Simulation summary

formula & space group & system & functional & result \\
\hline
HfZr & P-6m2 & under -3% of biaxial strain in the (0001) plane & LAK & density of states within about 0.4 eV of the Fermi level 0.830 states/eV per atom \\
TaW$_3$C$_4$ & Pmm2 & - & r2SCAN+rVV10 & density of states within about 0.4 eV of the Fermi level 0.321 states/eV per atom \\
NiCu2Li & P4/mmm & - & PBEsol & density of states within about 0.4 eV of the Fermi level 0.448 states/eV per atom \\
Hf$_2$TiCN$_2$ & I4/mmm & neutral carbon on the nitrogen site, 30-atom cell & r2SCAN & density of states within about 0.4 eV of the Fermi level 0.247 states/eV per atom \\
Mo3Ir & Pm-3n & Pt substituting for Ir, 25% Pt & r2SCAN & density of states within about 0.4 eV of the Fermi level 1.042 states/eV per atom \\
TiTaGe$_2$Si$_2$ & C2 & hafnium atom occupying a tantalum lattice site, 1 in 6 & r2SCAN & density of states within about 0.4 eV of the Fermi level 0.280 states/eV per atom \\
CuAl$_3$ & C2/m & gallium atom occupying an aluminum lattice site (next to 8 Al and 4 Cu), 5.56% Ga & PBEsol & density of states within about 0.4 eV of the Fermi level 0.340 states/eV per atom \\
RbKBa$_5$Sr & Amm2 & - & r2SCAN & density of states within about 0.4 eV of the Fermi level 1.466 states/eV per atom; energy of mixing from RbKBa6 and RbKSr6 in the P-6m2 structure -0.649 meV/atom \\